DFT results

At the r2SCAN+rVV10 level, triclinic Ag2AsTeS4 in P1 shows a mean Bader atomic volume of silver of 20.8 Å3, a mean Bader atomic volume of arsenic of 22.9 Å3, a mean Bader atomic volume of tellurium of 29.7 Å3 and a mean Bader atomic volume of sulfur of 26.1 Å3. At the r2SCAN+U level, monoclinic brownmillerite Co2Ca2O5 in P2/c shows a mean Bader atomic volume of calcium of 11.6 Å3, a mean Bader atomic volume of cobalt of 8.8 Å3 and a mean Bader atomic volume of oxygen of 13.7 Å3. According to r2SCAN+rVV10, orthorhombic SrNaKBr4 in Imma has a mean Bader atomic volume of potassium of 21.8 Å3, a mean Bader atomic volume of sodium of 10.4 Å3, a mean Bader atomic volume of strontium of 19.8 Å3 and a mean Bader atomic volume of bromine of 46.1 Å3. At the DFT (r2SCAN) level, monoclinic Ga2PdLa2 in C2/m shows a mean Bader atomic volume of lanthanum of 23.7 Å3, a mean Bader atomic volume of palladium of 25.0 Å3 and a mean Bader atomic volume of gallium of 22.7 Å3. According to DFT (r2SCAN), tetragonal Cu2NiMn in I-4m2 has a mean Bader atomic volume of manganese of 10.7 Å3, a mean Bader atomic volume of nickel of 12.4 Å3 and a mean Bader atomic volume of copper of 12.0 Å3. According to r2SCAN+rVV10, monoclinic Ag2Cs6Br3Cl in C2/m has a mean Bader atomic volume of cesium of 42.2 Å3, a mean Bader atomic volume of silver of 54.5 Å3, a mean Bader atomic volume of bromine of 48.9 Å3 and a mean Bader atomic volume of chlorine of 42.4 Å3. At the DFT (r2SCAN) level, monoclinic NaZn(CO3)(OH) in Pc shows a mean Bader atomic volume of sodium of 8.6 Å3, a mean Bader atomic volume of zinc of 10.4 Å3, a mean Bader atomic volume of hydrogen of 1.6 Å3, a mean Bader atomic volume of carbon of 3.1 Å3 and a mean Bader atomic volume of oxygen of 15.0 Å3. At the r2SCAN+U level, FePtGaO6 in P-31c shows a mean Bader atomic volume of iron of 7.9 Å3, a mean Bader atomic volume of platinum of 11.3 Å3, a mean Bader atomic volume of gallium of 6.7 Å3 and a mean Bader atomic volume of oxygen of 11.3 Å3. According to DFT (r2SCAN), SrTa2N4 in Cmcm has a mean Bader atomic volume of strontium of 14.7 Å3, a mean Bader atomic volume of tantalum of 10.1 Å3 and a mean Bader atomic volume of nitrogen of 13.2 Å3. At the DFT (r2SCAN) level, tetragonal GaPd6W in P4/mmm shows a mean Bader atomic volume of tungsten of 13.8 Å3, a mean Bader atomic volume of palladium of 15.3 Å3 and a mean Bader atomic volume of gallium of 12.5 Å3. According to DFT (r2SCAN), orthorhombic In2Ni3Mg in Cmmm has a mean Bader atomic volume of magnesium of 5.5 Å3, a mean Bader atomic volume of nickel of 16.1 Å3 and a mean Bader atomic volume of indium of 17.1 Å3. At the r2SCAN+rVV10 level, triclinic C9H10HoN3O9 in P-1 shows a mean Bader atomic volume of holmium of 12.4 Å3, a mean Bader atomic volume of carbon of 8.8 Å3, a mean Bader atomic volume of oxygen of 16.2 Å3, a mean Bader atomic volume of nitrogen of 13.3 Å3 and a mean Bader atomic volume of hydrogen of 3.2 Å3.